Simulation summary

crystal, system, functional, remark, net growth per cycle (GPC) of Ni at 100 °C [atoms/nm²], net growth per cycle (GPC) of Si at 100 °C [atoms/nm²]
NiSi growth by thermal ALD from the tetramethylethylenediamine complex Ni(tmeda)Cl2 followed by SiH3Cl on a NiSi(111) surface terminated by both Ni and Si, "doses: 10 Pa for 2 s then 100 Pa for 10 s, with 5 s purges, tmeda: tetramethylethylenediamine", a mean-field microkinetic model on optB88-vdW//rev-vdW-DF2 (worse than guessing on published processes), "this model missed its lab check; growth from the precursor alone may be false; the model has no sink for the precursor's carbon, so any that stays limits growth; some by-products' volatility is assumed; no growth of NiSi; that may be false, as this functional puts deposition too far uphill", 0.00, 0.00